DFT results

r2SCAN run on BaYB12 (Fm-3m), neutral B vacancy, 56-atom cell, from the pure elements finished: defect formation enthalpy ΔH_f = 4.00 eV
PBEsol run on monoclinic ScOF (P21/c), (010) surface, 7.7 Å film finished: calculated band-gap energy = 2.73 eV